## wurtzite indium phosphide
r²SCAN with spin-orbit coupling results
valence-band-edge Rashba constant calculated with r²SCAN: 0.00 eV Å
valley splitting Δv of the valence band edge at the r²SCAN level: 0.000 meV

## Pb2HfSnO6 [No. 146]
r²SCAN with spin-orbit coupling results
valence-band-edge Rashba constant calculated with r²SCAN: 0.15 eV Å
valley splitting Δv of the valence band edge at the r²SCAN level: 0.000 meV